DFT results

HSE06 predicts that an oxygen dopant on a tellurium site in zinc-blende ZnTe (neutral charge state, relaxed off-site O configuration) has an on-site force constant of O along the softest direction of 3.2 eV/Å², an O self-force constant in the principal direction of intermediate stiffness of 13.1 eV/Å² and a largest eigenvalue of the on-site force-constant matrix of O of 13.1 eV/Å².
HISS + one-dimensional multiphonon theory with HSE06 coupling predicts that an osmium dopant on a gallium site in zinc-blende gallium monoarsenide (μ<sub>tot</sub>(q = 0) = 1 μB, μ<sub>tot</sub>(q = -1) = 2 μB) (remark: the spin is unsure; from an extrapolated curve; other routes probably dominate; such values missed their lab check badly, and real capture can be far faster) has a direct multiphonon-emission cross section for conduction-band electron capture at 300 K, q = 0 of 2.7e-20 cm².